Calculated properties

Within PBE, GaAlAsSb (space group R3m) (+1% equibiaxial strain in (0001)) is found to have an atomic volume of 27.4 Å3/atom.
LuYAg6 (space group R-3m) was studied in MACE-MPA-0 (machine-learned potential), where its atomic volume equals 20.6 Å3/atom.